DFT results

tetragonal B<sub>7</sub>N<sub>4</sub>P<sub>3</sub> [I-4m2, No. 119] | GGA-PBEsol | elastic stiffness c33 513.7 GPa | elastic stiffness c44 253.0 GPa | Poisson's ratio (Voigt–Reuss–Hill average) 0.155 | H<sub>V</sub> (empirical estimate) 34.39 GPa | longitudinal sound speed in the polycrystalline material 13.01 km/s | polycrystalline transverse sound velocity 8.309 km/s
chalcopyrite MgSnP<sub>2</sub>, +2.4% uniaxial strain along [110] | r²SCAN | a-axis lattice constant 5.972 Å | cell parameter along the c axis 11.33 Å | ρ<sub>calc</sub> 3.371 g/cm³ | average nearest-neighbor distance 2.528 Å | minimum first-shell coordination distance d<sub>min</sub> of Mg 2.550 Å | maximum first-shell bond length around magnesium 2.569 Å